DFT results

compound; method; remark; result
pseudomorphic zinc on aluminum (111); RPBE; the same calculation in r2SCAN+rVV10 missed its lab check on wetting; "energy change per atom on transferring metal from its unstrained bulk to monolayer 1 (negative when it wets) -0.10 eV; incremental formation energy per atom of layer 2 vs. unstrained bulk metal 0.02 eV; incremental formation energy per atom of layer 3 vs. unstrained bulk metal 0.00 eV; first-monolayer wetting energy per unit area relative to the bulk metal (negative = wetting) -0.22 J m-2; per-atom atomization energy of the first adsorbed monolayer, to free atoms and the bare substrate 0.84 eV; subsurface burial energy of the first monolayer, per atom (negative if burial is favored) 0.14 eV"
pseudomorphic Ir on bare TiC(100); PBEsol; the same calculation in r2SCAN+rVV10 missed its lab check on wetting; "energy change per atom on transferring metal from its unstrained bulk to monolayer 1 (negative when it wets) 0.98 eV; incremental formation energy per atom of layer 2 vs. unstrained bulk metal 0.30 eV; incremental formation energy per atom of layer 3 vs. unstrained bulk metal 0.48 eV; first-monolayer wetting energy per unit area relative to the bulk metal (negative = wetting) 1.68 J m-2; per-atom atomization energy of the first adsorbed monolayer, to free atoms and the bare substrate 7.40 eV"
pseudomorphic Pd on Ru(0001); PBEsol; the same calculation in r2SCAN+rVV10 missed its lab check on wetting; "energy change per atom on transferring metal from its unstrained bulk to monolayer 1 (negative when it wets) -0.50 eV; incremental formation energy per atom of layer 2 vs. unstrained bulk metal 0.03 eV; incremental formation energy per atom of layer 3 vs. unstrained bulk metal 0.03 eV; first-monolayer wetting energy per unit area relative to the bulk metal (negative = wetting) -1.28 J m-2; per-atom atomization energy of the first adsorbed monolayer, to free atoms and the bare substrate 4.94 eV; subsurface burial energy of the first monolayer, per atom (negative if burial is favored) 1.01 eV"
pseudomorphic Rh on bare TiN(100); rev-vdW-DF2; the same calculation in r2SCAN+rVV10 missed its lab check on wetting; "energy change per atom on transferring metal from its unstrained bulk to monolayer 1 (negative when it wets) 1.02 eV; incremental formation energy per atom of layer 2 vs. unstrained bulk metal 0.34 eV; incremental formation energy per atom of layer 3 vs. unstrained bulk metal 0.17 eV; first-monolayer wetting energy per unit area relative to the bulk metal (negative = wetting) 1.83 J m-2; per-atom atomization energy of the first adsorbed monolayer, to free atoms and the bare substrate 5.09 eV"
pseudomorphic Al/ML-MoS₂, where ML denotes a single layer of MoS₂; PBEsol; the same calculation in r2SCAN+rVV10 missed its lab check on wetting; "energy change per atom on transferring metal from its unstrained bulk to monolayer 1 (negative when it wets) 0.97 eV; incremental formation energy per atom of layer 2 vs. unstrained bulk metal 0.20 eV; incremental formation energy per atom of layer 3 vs. unstrained bulk metal 0.07 eV; first-monolayer wetting energy per unit area relative to the bulk metal (negative = wetting) 1.82 J m-2; per-atom atomization energy of the first adsorbed monolayer, to free atoms and the bare substrate 2.84 eV"
pseudomorphic zinc on rhodium (100); RPBE; the same calculation in r2SCAN+rVV10 missed its lab check on wetting; "energy change per atom on transferring metal from its unstrained bulk to monolayer 1 (negative when it wets) -0.97 eV; incremental formation energy per atom of layer 2 vs. unstrained bulk metal 0.04 eV; incremental formation energy per atom of layer 3 vs. unstrained bulk metal 0.02 eV; first-monolayer wetting energy per unit area relative to the bulk metal (negative = wetting) -2.10 J m-2; per-atom atomization energy of the first adsorbed monolayer, to free atoms and the bare substrate 1.71 eV; subsurface burial energy of the first monolayer, per atom (negative if burial is favored) 0.52 eV"
coherent Ir/TaC(100) film-substrate system, with Ir strained to the bare substrate; r2SCAN+rVV10; this method missed its lab check on wetting; "energy change per atom on transferring metal from its unstrained bulk to monolayer 1 (negative when it wets) 1.04 eV; incremental formation energy per atom of layer 2 vs. unstrained bulk metal 0.86 eV; incremental formation energy per atom of layer 3 vs. unstrained bulk metal 0.11 eV; first-monolayer wetting energy per unit area relative to the bulk metal (negative = wetting) 1.68 J m-2; per-atom atomization energy of the first adsorbed monolayer, to free atoms and the bare substrate 6.54 eV"
coherent Al/TaC(100) film-substrate system, with Al strained to the bare substrate; RPBE; the same calculation in r2SCAN+rVV10 missed its lab check on wetting; "energy change per atom on transferring metal from its unstrained bulk to monolayer 1 (negative when it wets) 0.16 eV; incremental formation energy per atom of layer 2 vs. unstrained bulk metal 0.02 eV; incremental formation energy per atom of layer 3 vs. unstrained bulk metal 0.22 eV; first-monolayer wetting energy per unit area relative to the bulk metal (negative = wetting) 0.25 J m-2; per-atom atomization energy of the first adsorbed monolayer, to free atoms and the bare substrate 3.00 eV"